{"formula": "interstitial O2 in a-InGaZnO with In:Ga:Zn = 2:1:3", "case": "charge -1, as a superoxide ion, with O bonded to In at 2.34 Å, and O bonded to Zn at 2.18 Å, Zn at 2.47 Å", "xc": "r²SCAN", "remark": "a learned potential made the glass", "O–O bond distance [Å]": 1.338, "highest defect-mode frequency in the harmonic, fixed-host approximation [cm⁻¹]": 1116, "mean q_Bader of that O [e]": -0.42}